Sn2Si5Ge7 [Imm2], Imm2-type order, 48% pairs of dissimilar atoms
functional: r2SCAN+rVV10
energy relative to the Imm2 order with 29% unlike pairs: -6.131 meV/atom

In7P5As2 [Imm2], Imm2-type order, 43% pairs of dissimilar atoms
functional: SCAN
remark: doubtful: it includes the strain energy of another functional's geometry
energy relative to the Imm2 order with 29% unlike pairs: 0.594 meV/atom